Simulation summary

1. Cu6IO8Br in Fm-3m: r2SCAN shifted to the HSE06 gap E_onset (direct absorption, α = 10/μm) 3.47 eV, absorption coefficient at 589 nm from direct transitions 0.00 per μm, maximum theoretical PV efficiency for a 0.5-micrometer-thick absorber (direct absorption only) 5.2 %